First-principles data

1. FrRbSb3 in Fmmm, neutral Rb vacancy, 30-atom cell: mBEEF calculated widest DOS gap near the Fermi level E_F 0.445 eV, calculated occupied-unoccupied gap 0.000 eV
2. HgRb₆S₄ in P6₃mc, hexagonal, Tl_Hg, 1-in-4 replacement: PBE0-1/3 calculated widest DOS gap near the Fermi level E_F 1.672 eV, calculated occupied-unoccupied gap 1.575 eV, total magnetic moment per cell 1 μ_B, largest local magnetic moment (spin contribution) 0.195 μ_B
3. Cd₅Pb₂Te₇ in P1, triclinic, V_Te[0] (site 1 of 7), 28 atoms per supercell: HSE06 calculated widest DOS gap near the Fermi level E_F 1.233 eV, calculated occupied-unoccupied gap 1.233 eV
4. AlIn₅P₅As in Pm, monoclinic, V_In[0] (site 1 of 5), 24 atoms per supercell: HSE06 calculated widest DOS gap near the Fermi level E_F 0.286 eV, calculated occupied-unoccupied gap 0.000 eV